At the DFT-r2SCAN level, ZrZnAl2 (space group P4/mmm, No. 123) shows a ρ of 5.23 g cm⁻³, an E_hull (compound itself excluded from the hull) of -15 meV atom⁻¹, an atomization energy per atom of 4.10 eV/atom and a D(EF) of 0.23 per eV per atom. At the DFT-PBE level, LaAl (space group Cmcm, No. 63) shows a ρ of 5.19 g cm⁻³, an E_hull (compound itself excluded from the hull) of -17 meV atom⁻¹, an atomization energy per atom of 4.24 eV/atom and a D(EF) of 0.43 per eV per atom. As measured, it has a density of 5.145 g/cm³ (X-ray density). According to vdW-DF3-opt2, alpha-GaGeTe has a ρ of 5.32 g cm⁻³ and an E_hull (compound itself excluded from the hull) of 3 meV atom⁻¹. Measurements on it find a density of 5.3 g/cm³ (rhombohedral, directly measured, below X-ray density). According to r²SCAN+D4, TeI2Br (space group P-421m, No. 113) has a ρ of 4.41 g cm⁻³ and an E_hull (compound itself excluded from the hull) of 48 meV atom⁻¹. According to DFT-r2SCAN, NaBiS2 (space group R-3m) has a ρ of 5.13 g cm⁻³ and an E_hull (compound itself excluded from the hull) of -105 meV atom⁻¹. According to r²SCAN+rVV10, K4BeAs2 (space group R-3m) has a ρ of 2.22 g cm⁻³, an E_hull (compound itself excluded from the hull) of -48 meV atom⁻¹ and an atomization energy per atom of 2.51 eV/atom. According to vdW-DF3-opt2, NbSb2 (space group C2/m, No. 12) has a ρ of 8.20 g cm⁻³, an E_hull (compound itself excluded from the hull) of -88 meV atom⁻¹ and a D(EF) of 0.14 per eV per atom. As measured, it has a density of 8.22 g/cm³ (monoclinic). At the DFT-r2SCAN level, AgCdVO4 (space group I-4, No. 82) shows a ρ of 4.71 g cm⁻³, an E_hull (compound itself excluded from the hull) of 106 meV atom⁻¹ and an atomization energy per atom of 4.51 eV/atom. According to DFT-r2SCAN, RbMgH3 (space group Pm-3m, No. 221) has a ρ of 2.72 g cm⁻³, an E_hull (compound itself excluded from the hull) of 8 meV atom⁻¹ and an atomization energy per atom of 2.22 eV/atom. At the r²SCAN+rVV10 level, KAuTe (space group Cmcm, No. 63) shows a ρ of 5.98 g cm⁻³, an E_hull (compound itself excluded from the hull) of 40 meV atom⁻¹ and an atomization energy per atom of 3.10 eV/atom. According to r²SCAN+rVV10, TaMoSe4 (space group R3m, No. 160) has a ρ of 7.67 g cm⁻³, an E_hull (compound itself excluded from the hull) of 14 meV atom⁻¹, an atomization energy per atom of 5.03 eV/atom and a D(EF) of 0.26 per eV per atom. At the DFT-r2SCAN level, LaAuPb2 (space group P4/nmm, No. 129) shows a ρ of 11.18 g cm⁻³ and a D(EF) of 0.487 per eV per atom.